First-principles data

PtNi5Al6 (Cmmm), (010) surface, 6.2 Å film by DFT (PBEsol) → work function 4.8 eV
SrLaCo (Cmcm), (001) surface, 9.8 Å film by r2SCAN meta-GGA → work function 2.2 eV
(112̄0)-oriented Sc₄HfAl₂ surface (R3̄m), film 9.6 angstroms in thickness by r2SCAN meta-GGA → work function 3.6 eV
AuAsTe, (010)-oriented slab, roughly 8 angstroms thick, using the ordered phase's crystallographic axes, outermost arsenic atoms replaced by antimony by DFT (PBEsol) → work function 4.5 eV
(100)-oriented Ba₄ZnO surface (Cmcm), film 10.2 angstroms in thickness by DFT (PBEsol) → work function 2.3 eV
(110)-oriented Ta₈Sn surface (I4/mmm), film 6.9 angstroms in thickness by DFT-LDA → work function 4.6 eV
Sr3Rh4Zn2 (C2/m), (001) surface, 8.3 Å film by DFT (PBEsol) → work function 3.0 eV
(110)-oriented ZrNbO₄ surface (I4₁md), film 7.2 angstroms in thickness by DFT-LDA → work function 4.4 eV
CaLa₂Te₃, (101̄0)-oriented slab, roughly 12 Å in thickness, a {211} face of the cubic parent, outermost lanthanum substituted with lutetium by HSE06 hybrid DFT → work function 3.7 eV
(001)-oriented Ba₂SnBi₂ surface (Immm), film 15.3 angstroms in thickness by r2SCAN+SOC → work function 1.3 eV
VW3CN3 (P3m1), (11-20) surface, 5.7 Å film by DFT (PBEsol) → work function 4.6 eV
(100)-oriented Y₃Ge₂ surface (P4/mbm), film 11.3 angstroms in thickness by GAM → work function 3.1 eV
SbSeCl, I at the Se position in a sheet, 1 out of 10 by DFT (PBEsol) → work function 4.7 eV
(110)-oriented Ti₃Ru₂Pt surface (P4/mmm), film 4.4 angstroms in thickness by vdW-DF2 → work function 4.5 eV
(110)-oriented LaPd₂GeSb surface (P4/nmm), film 6.7 angstroms in thickness by HSE06 hybrid DFT → work function 4.1 eV
Sc3Ir2Co (P-3m1), (10-10) surface, 11.6 Å film by HISS (remark: doubtful) → work function 3.3 eV